First-principles data

| Formula | Space group | Functional | Remark | Energy of mixing from Y3TaO7 and Y3NbO7 in the Cmcm structure [meV/atom] |
|---|---|---|---|---|
| Y<sub>6</sub>TaNbO<sub>14</sub> | #12 | revPBE | doubtful: it includes the strain energy of another functional's geometry | -0.026 |